Simulation summary

V_O + H + F complex near the a-HfO2/a-InGaZn4O7 interface, 0.2 Å from interface 1 on the amorphous HfO2 side; DFT-HSE06 (remark: one site in one model; shallow levels aren't counted; includes a wider rearrangement of the stack); charge state stable throughout the band gap of amorphous InGaZn4O7 2 e
oxygen vacancy (V_O) close to the interface between amorphous Al2O3 and amorphous InGaZn4O7, 1.0 Å deep in the a-InGaZn4O7 layer measured from interface 1, bonded to 1 Al, 2 Ga and 1 Zn; DFT-HSE06 (remark: one site in one model; shallow levels aren't counted; a lower structure may be missing); charge state stable throughout the band gap of amorphous InGaZn4O7 2 e